DFT results

When RbHfZr2TaN5 in #156 is calculated with DFT-r2SCAN, the energy of formation is -1.50 eV/atom. We ran DFT-r2SCAN on lutetium gold oxide (LuAu3O6) in #12 and found that its net moment is 0.00 μB/atom. When the Ca-Pd-Hg compound CaPd9Hg2 in #139 is calculated with DFT-r2SCAN, the net moment is 0.00 μB/atom. When iron platinum iodide (FePt5I12) in #119 is calculated with DFT-HSE06, the calculated least direct gap is 0.97 eV. We ran evGW0 from r2SCAN on SrMg2N2 in P-3m1 and found that its least direct gap by evGW0 is 3.51 eV. We ran DFT-r2SCAN on a (310)-oriented surface of Zn3AsTe2 in #36 and found that its work function is 5.22 eV. When Cu3MgGaSnO6 in #5 is calculated with DFT-r2SCAN, the volume is 11.8 Å³/atom. When Li2AuSc2O4Cl in #166 is calculated with DFT-r2SCAN, the density is 5.30 g/cm³, the energy above competing phases is 80 meV/atom and the cohesive energy is 5.35 eV/atom. When strontium cadmium zinc selenide (SrCdZn3Se5) in #198 is calculated with r2SCAN+rVV10, the volume is 24.7 Å³/atom. We ran DFT-HSE06 on Hg2CdTe2Se in Cmc21 and found that its calculated least direct gap is 0.48 eV. When actinium ruthenium germanide (AcRuGe3) in #223 is calculated with DFT-r2SCAN, the net moment is 0.00 μB/atom. We ran DFT-r2SCAN on SrNbCN in #129 and found that its density is 5.32 g/cm³, its energy above competing phases is 36 meV/atom, its cohesive energy is 6.01 eV/atom and its states at Fermi level is 0.09 per eV per atom.